DFT (r2SCAN) run on amorphous gallium zinc oxide with an atomic Ga:Zn ratio of 1:1, Ga atom (bonded to 4 O; 3.68 Å from the defect) at an O vacancy (charge 0; the missing O was bonded to 1 Ga and 2 Zn; nearest metals Ga at 1.4 Å, Zn at 1.6 Å, Zn at 2.2 Å, Ga at 3.1 Å and Ga at 3.5 Å) (remark: such values missed their lab check; a learned potential made the glass) finished: quadrupole interaction constant C_Q of the ⁷¹Ga nucleus = -22.8 MHz, EFG asymmetry parameter η = 0.54
scalar-relativistic r2SCAN run on single gas-phase pair of neutral Se and Hg atoms, collision: head-on, energy: CM frame, electronic state: lowest found (remark: not checked against measurements) finished: classical turning point at 1 eV = 2.006 Å, classical turning point at 3 eV = 1.872 Å, classical turning point at 10 eV = 1.667 Å, classical turning point at 30 eV = 1.440 Å, classical turning point at 100 eV = 1.175 Å, classical turning point at 300 eV = 0.941 Å
ωB97X-D3(BJ) run on gas-phase ligand exchange Ru(C2H5)Cp(CO)2 + BH3 → RuHCp(CO)2 + BH2CH2CH3 finished: activation entropy at 298 K and 1 bar relative to the separated reactants on the singlet surface = -150.7 J/(mol K), change in zero-point energy on going from the free reactants to the singlet transition state = 7.6 kJ/mol
hybrid DFT (HSE06) run on one N atom replacing one O atom in amorphous In-Ga-Zn oxide (In:Ga:Zn atomic ratio 3:1:2), on the oxygen site formerly bound to gallium at 1.88 Å, zinc at 1.98 Å and indium at 2.11 and 2.27 Å, Fermi energy at the conduction band edge, with respect to ½N₂ and ½O₂ (remark: a learned potential made the glass; not checked against measurements, and a related check on crystals missed; a single hole may be bound too weakly; one site in one model; may include the glass's own relaxation; a lower form of another sort isn't counted) finished: E_f (q = 0) = 4.86 eV